DFT results

V5Ru6Si(0 1 0) surface [Cmmm, #65], 6.3 Å thin film
functional: MACE-MPA-0 (machine-learned potential)
γ_surf: 2.28 J m⁻²